Computed values

formula	symmetry	case	functional	vacancy-induced Δμ_tot [μB]
BiO7Y3	P-1, no. 2	V_O^{0}	r²SCAN	0.00
Ba3CsIr6O19	R3, no. 146	V_O^{0}	r²SCAN	0.33
As2BeCa3CdS2	R-3m, no. 166	V_S^{0}	r2SCAN+rVV10	0.00
Ge4K3O24Sr5Ta4	P4/mmm, no. 123	V_O^{0}	r²SCAN	0.00